crystal	space group	system	functional	remark	net spin magnetisation per cell [μB]	largest on-site spin moment [μB]
Rb2PtBr2I4	I4/mmm	S substituting for Br, 1 in 8	PBEsol	-	1.001	0.498
CaLa₂Se₄	P2/m, no. 10	Bi_{Ca}, 1/4 substitution	r2SCAN	doubtful	0.000	0.000
Li2FeBr4	Cmmm	Ga substituting for Fe, 1 in 4	r2SCAN	doubtful: the cell isn't fully relaxed	13	3.652
Y8CGe3Te4	R-3m	neutral Te vacancy (site 2 of 2), 32-atom cell	PBEsol	doubtful: the moment doesn't fit the electron count, so bands are partly filled on this k-mesh	0.963	0.034
YCd₂SbO₆	R3, no. 146	V_{Cd}× (site 2 of 2), calculated in a cell of 40 atoms	r2SCAN	-	2	0.205
CaIrO3-type magnesium metasilicate	-	Sb_{Mg}, 1/12 substitution	PBEsol	-	1	0.196
Ag₃CuF₈	R3̄m, no. 166	Zn_{Cu}, 1/4 substitution	r2SCAN	-	3	1.077
SrV₂O₅	P2₁/m, no. 11	Y_{Sr}, 1/4 substitution	r2SCAN+rVV10	doubtful	0.002	0.962
MgGeSn₂O₆	R3, no. 146	Bi_{Sn} (site 1 of 2), 1/8 substitution	r2SCAN	-	1	0.110
Y₃ScO₆	R3̄, no. 148	Hf_{Y}, 1/12 substitution	r2SCAN	-	1	0.162
UCdO₄	Cmmm, no. 65	V_{U}×, calculated in a cell of 24 atoms	mBEEF	doubtful: the moment doesn't fit the electron count, so bands are partly filled on this k-mesh	2.472	0.849
zincblende beryllium monosulfide	-	Ir_{Be}, 1/27 substitution	rev-vdW-DF2	-	3.001	1.492
KTaO₃ (potassium tantalum oxide)	Cmmm, no. 65	V_{Ta}×, calculated in a cell of 40 atoms	TASK	-	1.004	0.378
Rb₂CaNiF₆	Fm3̄m, no. 225	Ca_{Rb}×, calculated in a cell of 30 atoms	r2SCAN+rVV10	-	5	1.709
MgZn₇SSe₇	Cm, no. 8	Cu_{Zn} (site 5 of 5), doped with 7.14% copper	r2SCAN	doubtful: the moment doesn't fit the electron count, so bands are partly filled on this k-mesh	0.840	0.298
α-silver gallate	-	Au_{Ga}, 1/7 substitution	r2SCAN	-	2	0.854